Relaxed structures from a DFT study of Mg at the coincidence interface of Ru(0001) with N-terminated TiN(111)

They can include metastable forms and reference structures, such as a clean host or a free molecule. Learned potentials proposed many of the starting structures, and made any amorphous part.

A slab (MgN52Ru95Ti39), relaxed in r2SCAN with the first 42 atoms held:
187
Lattice="10.8172 0 0 -5.4086 9.368 0 0 0 32.32" pbc="T T F"
Ti 9.144 0.447 12.426
Ti 2.055 4.119 12.426
Ti -0.004 6.265 12.419
Ti 2.906 6.959 12.419
Ti -2.037 8.423 12.426
Ti 0.85 9.132 12.419
Ti 4.148 1.972 12.506
Ti 7.049 2.635 12.461
Ti -0.861 3.333 12.506
Ti 4.997 4.84 12.461
Ti -2.885 5.514 12.461
Ti 5.874 7.683 12.506
Ti 1.251 1.207 12.551
N 6.66 4.33 13.327
N 5.814 1.442 13.391
N 8.689 2.129 13.389
N 3.739 3.672 13.389
N -1.234 5.041 13.391
N 4.582 6.506 13.391
N -3.267 7.187 13.389
N 2.965 0.698 13.546
N 0.834 2.946 13.546
N 1.654 5.78 13.539
N -0.399 7.939 13.539
N 2.498 8.637 13.539
N 5.362 9.345 13.546
Ru 1.289 4.349 15.199
Ru -1.455 8.971 15.199
Ru 3.919 9.037 15.199
Ru 2.671 1.917 15.264
Ru 5.382 1.933 15.306
Ru 8.087 2.047 15.318
Ru -0.074 2.081 15.264
Ru 3.969 4.234 15.318
Ru 6.66 4.33 15.319
Ru -1.444 4.422 15.306
Ru 2.573 6.64 15.287
Ru 5.222 6.634 15.306
Ru -2.895 6.707 15.318
Ru -0.114 6.713 15.287
Ru -4.252 8.99 15.264
Ru 1.293 9.004 15.287
N 0.007 0.008 6.518
N 2.911 0.729 6.517
N 5.824 1.448 6.506
N 8.743 2.166 6.507
N 0.835 2.884 6.517
N 3.744 3.607 6.507
N 6.659 4.33 6.499
N -1.245 5.048 6.506
N 1.667 5.767 6.503
N 4.581 6.494 6.506
N -3.325 7.216 6.507
N -0.417 7.935 6.503
N 2.502 8.655 6.503
Ti 1.251 7.452 7.243
Ti 4.575 0.246 7.26
Ti 7.489 0.969 7.253
Ti -0.415 1.687 7.272
Ti 2.499 2.409 7.272
Ti 5.41 3.131 7.253
Ti 8.322 3.848 7.252
Ti 0.421 4.567 7.26
Ti 3.334 5.292 7.253
Ti 6.245 6.011 7.253
Ti -1.662 6.728 7.253
Ti 4.165 8.177 7.261
Ti -3.741 8.893 7.273
N 9.162 0.487 8.803
N 1.251 1.207 8.825
N 4.157 1.929 8.804
N 7.078 2.651 8.794
N -0.827 3.363 8.805
N 2.08 4.084 8.803
N 4.997 4.807 8.794
N -2.913 5.531 8.794
N 0.001 6.249 8.787
N 2.918 6.971 8.788
N 5.832 7.698 8.805
N -2.081 8.418 8.803
N 0.834 9.137 8.788
Ti 0.008 0.006 9.947
Ti 2.912 0.732 9.946
Ti 5.809 1.436 9.916
Ti 8.737 2.157 9.917
Ti 0.833 2.884 9.946
Ti 3.74 3.617 9.918
Ti 6.659 4.33 9.887
Ti -1.226 5.04 9.916
Ti 1.672 5.784 9.904
Ti 4.578 6.514 9.916
Ti -3.315 7.215 9.917
Ti -0.405 7.921 9.904
Ti 2.486 8.652 9.905
N 4.578 0.24 11.142
N 7.492 0.962 11.126
N 5.406 3.124 11.11
N 8.33 3.848 11.11
N 0.425 4.572 11.142
N 3.326 5.293 11.126
N 6.242 6.018 11.11
N -1.657 6.735 11.126
N 1.251 7.452 11.138
N 4.159 8.178 11.142
N -0.404 1.688 11.176
N 2.495 2.399 11.176
N -3.747 8.902 11.176
Ru -0.109 0.437 17.334
Ru 2.591 0.416 17.335
Ru 5.293 0.412 17.345
Ru 8.012 0.428 17.336
Ru 1.258 2.765 17.337
Ru -0.09 5.106 17.348
Ru 2.601 5.101 17.337
Ru -1.463 7.455 17.337
Ru 1.247 7.454 17.335
Ru 3.945 7.467 17.347
Ru -1.439 2.777 17.364
Ru 3.948 2.75 17.364
Ru 6.661 2.774 17.384
Ru -2.816 5.111 17.372
Ru 5.305 5.101 17.372
Ru -4.177 7.463 17.363
Ru -0.104 1.991 19.488
Ru 2.597 1.979 19.488
Ru 5.307 1.98 19.483
Ru 8.009 1.991 19.483
Ru -1.461 4.335 19.498
Ru 1.25 4.325 19.472
Ru 3.953 4.319 19.5
Ru 6.653 4.327 19.493
Ru -2.819 6.669 19.482
Ru -0.111 6.669 19.467
Ru 2.596 6.666 19.467
Ru 5.292 6.663 19.481
Ru -4.171 9.012 19.489
Ru -1.464 9.006 19.469
Ru 1.246 9.014 19.48
Ru 3.946 9.016 19.469
Ru -0.115 0.423 21.635
Ru 2.594 0.423 21.635
Ru 5.296 0.425 21.636
Ru 8 0.425 21.632
Ru -1.467 2.765 21.634
Ru 1.239 2.77 21.633
Ru 3.947 2.761 21.634
Ru -2.82 5.106 21.639
Ru -0.113 5.109 21.64
Ru 2.591 5.107 21.636
Ru 5.299 5.105 21.639
Ru 3.939 7.449 21.629
Ru -4.171 7.451 21.63
Ru -1.461 7.451 21.626
Ru 1.239 7.453 21.63
Ru 6.649 2.764 21.652
Ru -0.107 1.98 23.757
Ru 2.58 1.98 23.757
Ru 5.315 1.994 23.765
Ru 7.978 1.995 23.763
Ru -1.472 4.323 23.779
Ru 1.236 4.329 23.764
Ru 3.945 4.322 23.78
Ru 6.645 4.301 23.767
Ru -2.818 6.677 23.755
Ru -0.112 6.666 23.765
Ru 2.585 6.666 23.764
Ru 5.29 6.677 23.755
Ru -4.173 9.01 23.759
Ru -1.475 9.004 23.755
Ru 1.237 9.015 23.777
Ru 3.946 9.004 23.753
Ru -0.129 0.43 25.804
Ru 2.601 0.43 25.805
Ru 5.251 0.359 25.812
Ru 8.037 0.357 25.811
Ru -1.393 2.758 25.81
Ru 1.236 2.768 25.806
Ru 3.863 2.759 25.812
Ru -0.136 5.097 25.822
Ru 2.606 5.095 25.82
Ru -2.787 5.176 25.811
Ru 5.26 5.175 25.811
Ru -4.174 7.434 25.801
Ru -1.462 7.447 25.802
Ru 3.934 7.446 25.804
Ru 1.235 7.471 25.819
Mg 6.645 2.764 26.323

A slab (MgN52Ru95Ti39), relaxed in r2SCAN with the first 42 atoms held:
187
Lattice="10.8172 0 0 -5.4086 9.368 0 0 0 32.32" pbc="T T F"
Ti 9.144 0.447 12.426
Ti 2.055 4.119 12.426
Ti -0.004 6.265 12.419
Ti 2.906 6.959 12.419
Ti -2.037 8.423 12.426
Ti 0.85 9.132 12.419
Ti 4.148 1.972 12.506
Ti 7.049 2.635 12.461
Ti -0.861 3.333 12.506
Ti 4.997 4.84 12.461
Ti -2.885 5.514 12.461
Ti 5.874 7.683 12.506
Ti 1.251 1.207 12.551
N 6.66 4.33 13.327
N 5.814 1.442 13.391
N 8.689 2.129 13.389
N 3.739 3.672 13.389
N -1.234 5.041 13.391
N 4.582 6.506 13.391
N -3.267 7.187 13.389
N 2.965 0.698 13.546
N 0.834 2.946 13.546
N 1.654 5.78 13.539
N -0.399 7.939 13.539
N 2.498 8.637 13.539
N 5.362 9.345 13.546
Ru 1.289 4.349 15.199
Ru -1.455 8.971 15.199
Ru 3.919 9.037 15.199
Ru 2.671 1.917 15.264
Ru 5.382 1.933 15.306
Ru 8.087 2.047 15.318
Ru -0.074 2.081 15.264
Ru 3.969 4.234 15.318
Ru 6.66 4.33 15.319
Ru -1.444 4.422 15.306
Ru 2.573 6.64 15.287
Ru 5.222 6.634 15.306
Ru -2.895 6.707 15.318
Ru -0.114 6.713 15.287
Ru -4.252 8.99 15.264
Ru 1.293 9.004 15.287
Mg 7.078 2.647 5.251
N 6.678 4.256 6.447
N 0.001 0.016 6.499
N 2.922 0.729 6.499
N 5.881 1.499 6.451
N 8.67 2.187 6.452
N 0.82 2.877 6.499
N 3.756 3.599 6.521
N -1.257 5.041 6.519
N 1.668 5.766 6.489
N 4.595 6.482 6.489
N -3.329 7.205 6.49
N -0.413 7.951 6.483
N 2.504 8.668 6.514
Ti 6.252 5.998 7.243
Ti 4.582 0.254 7.252
Ti -0.426 1.688 7.26
Ti 2.482 2.399 7.29
Ti 0.432 4.568 7.28
Ti 3.329 5.299 7.273
Ti -1.659 6.748 7.27
Ti 1.247 7.443 7.263
Ti 4.18 8.165 7.278
Ti -3.741 8.891 7.278
Ti 7.506 0.903 7.394
Ti 5.346 3.144 7.395
Ti 8.373 3.893 7.398
N 9.156 0.494 8.773
N 1.247 1.209 8.787
N 4.167 1.929 8.772
N 7.077 2.652 8.824
N -0.84 3.358 8.773
N 2.072 4.084 8.781
N 5.008 4.799 8.766
N -2.918 5.523 8.765
N 0.006 6.257 8.763
N 2.922 6.965 8.763
N 5.831 7.693 8.767
N -2.075 8.419 8.764
N 0.836 9.147 8.756
Ti 0.006 0.001 9.947
Ti 2.91 0.739 9.948
Ti 5.814 1.435 9.949
Ti 3.715 3.615 9.949
Ti 6.658 4.327 9.928
Ti -1.214 5.059 9.945
Ti 1.671 5.786 9.914
Ti 4.579 6.503 9.92
Ti -3.307 7.219 9.918
Ti -0.395 7.931 9.913
Ti 2.491 8.633 9.939
Ti 8.737 2.155 9.952
Ti 0.819 2.888 9.95
N 4.573 0.24 11.144
N 7.493 0.958 11.137
N 5.401 3.127 11.119
N 8.334 3.852 11.118
N 0.423 4.572 11.146
N 3.326 5.293 11.128
N 6.243 6.022 11.108
N -1.659 6.738 11.124
N 1.25 7.45 11.144
N 4.164 8.175 11.141
N -0.401 1.686 11.177
N 2.494 2.397 11.175
N -3.748 8.9 11.167
Ru -0.106 0.438 17.337
Ru 2.594 0.418 17.337
Ru 5.295 0.414 17.346
Ru 8.015 0.43 17.336
Ru 1.26 2.765 17.335
Ru -0.087 5.106 17.347
Ru 2.605 5.102 17.337
Ru -1.46 7.456 17.335
Ru 1.249 7.455 17.335
Ru 3.948 7.469 17.345
Ru -1.437 2.776 17.364
Ru 3.951 2.751 17.364
Ru 6.663 2.775 17.383
Ru -2.814 5.112 17.373
Ru 5.308 5.102 17.373
Ru -4.174 7.464 17.365
Ru -0.098 1.993 19.491
Ru 2.602 1.981 19.49
Ru 5.312 1.982 19.482
Ru 8.014 1.993 19.482
Ru -1.455 4.337 19.498
Ru 1.256 4.327 19.47
Ru 3.958 4.322 19.5
Ru 6.659 4.329 19.493
Ru -2.814 6.671 19.484
Ru -0.106 6.67 19.464
Ru 2.602 6.668 19.465
Ru 5.297 6.666 19.484
Ru -4.166 9.014 19.489
Ru -1.46 9.007 19.471
Ru 1.251 9.016 19.479
Ru 3.951 9.018 19.471
Ru -0.111 0.427 21.638
Ru 2.604 0.427 21.637
Ru 5.301 0.431 21.636
Ru 8.009 0.431 21.632
Ru -1.462 2.764 21.633
Ru 1.246 2.771 21.632
Ru 3.956 2.76 21.634
Ru 6.655 2.766 21.647
Ru -2.816 5.109 21.639
Ru -0.104 5.112 21.636
Ru 2.598 5.11 21.633
Ru 5.31 5.107 21.639
Ru -4.163 7.449 21.631
Ru -1.454 7.454 21.625
Ru 1.246 7.454 21.626
Ru 3.946 7.452 21.628
Ru -4.163 9.013 23.744
Ru -0.097 1.985 23.766
Ru 2.586 1.983 23.766
Ru 5.341 2.007 23.779
Ru 7.969 2.009 23.778
Ru -1.464 4.326 23.769
Ru 1.245 4.334 23.763
Ru 3.954 4.324 23.769
Ru 6.654 4.284 23.781
Ru -2.808 6.682 23.763
Ru -0.101 6.668 23.763
Ru 2.592 6.668 23.763
Ru 5.297 6.682 23.764
Ru -1.467 9.005 23.762
Ru 1.245 9.017 23.767
Ru 3.954 9.005 23.762
Ru -0.092 0.418 25.804
Ru 2.584 0.417 25.805
Ru 5.269 0.408 25.787
Ru 8.039 0.409 25.787
Ru -1.428 2.744 25.786
Ru 3.917 2.742 25.787
Ru 1.245 2.769 25.803
Ru -0.098 5.118 25.819
Ru 2.587 5.114 25.818
Ru 5.307 5.148 25.786
Ru -2.814 5.151 25.786
Ru 1.245 7.44 25.816
Ru -4.163 7.468 25.801
Ru -1.455 7.452 25.8
Ru 3.946 7.451 25.802
